Simulation summary

Formula, Symmetry, Theory, ΔEf [eV atom⁻¹]
CoPtW2P4, P-3m1, rev-vdW-DF2, -0.44